1. Br4ORe [I4/m]: r2SCAN+rVV10 lowest-energy plasmon 2.45 eV, spectral width of the transmission window above the plasmon 0.00 eV, daylight transmittance of a 10 nm film 52 %
2. Sc-Rh-Pt compound Sc2RhPt9 [P4/mmm]: DFT (r2SCAN) Curie temperature 205 K, mean-field transition temperature TMF 270 K, TCW 204 K
3. Ti4ZnC2S [P-6m2]: DFT (r2SCAN) A^U 0.30
4. Y-Pt-Au compound Y5Pt2Au2 [Cmce], Au-197 Mossbauer data: DFT (r2SCAN) gold quadrupole splitting Δ -1.76 mm/s, main component Vzz of the EFG tensor at Au -16.5 ×10²¹ V/m², η of the EFG at Au 0.22
5. VNiIr2 [P4/mmm]: DFT (r2SCAN) main component Vzz of the EFG tensor at Ir 12.8 ×10²¹ V/m², η of the EFG at Ir 0.06, magnitude of the Ir quadrupole coupling constant 253 MHz, highest-frequency Ir NQR line 127 MHz
6. CrMn [Imma]: r2SCAN + SOC orbital contribution to the Cr magnetic moment with spins oriented along the c axis -0.017 μ_B, orbital contribution to the Mn magnetic moment with spins oriented along the c axis 0.008 μ_B, μ_orb of Cr (spins ∥ b) -0.013 μ_B, μ_orb of Mn (spins ∥ b) 0.005 μ_B
7. Ni-Rh-Pd compound NiRhPd6 [P4/mmm]: DFT (r2SCAN) ρλ product along the least favorable axis 13.2 ×10⁻¹⁶ Ω m², current spin polarisation P 25 %
8. Ti-V-Zn compound Ti2V2Zn [I4/mmm]: r2SCAN + SOC magnetocrystalline anisotropy energy per unit volume 0.023 MJ/m³, magneto-crystalline anisotropy energy E_MCA 0.0054 meV per magnetic atom